Simulation summary

- α-cristobalite SiO2(101) slab with 4.9 single Si–OH groups per square nanometer of surface, reaction O-SiH3* + NH2 → O-SiH2* + NH3 (hydrogen abstraction by a radical; following O-H* + SiH3(NiPr2) → O-SiH3* + HNiPr2; the grafted Si is bonded to one O of the surface), 1.63 nm² cell: HSE06-D3(BJ)//r2SCAN+rVV10 with a CCSD(T) cluster correction (remark: not checked against measurements; no other adsorption site was searched) adsorption energy before reaction (negative if bound) -0.46 eV
- Si(111), with one H on each top Si atom, etch step (*Si)2SiBr2 + Br2(g) → (*Si)SiBr3 + *SiBr (Br2 breaking the Si-Si back bond; once the site has reacted with 1 HBr), 1.15 nm² cell: rev-vdW-DF2//r2SCAN+rVV10 (remark: not checked against measurements) adsorption energy before reaction (negative if bound) -0.35 eV, reaction energy (from the separated reactants to the product, at the best site found) -0.92 eV